DFT results

| compound | case | method | remark | segregation energy from a substitutional site in bulk NiAl (negative if bound) [eV] |
|---|---|---|---|---|
| Zr replacing Al at the Σ9 (221) symmetric tilt boundary about [11̄0] in CsCl-type NiAl | most compressed Al substitutional site, solute coverage 1/0.74 nm⁻² | DFT-r2SCAN | not checked against measurements | -0.64 |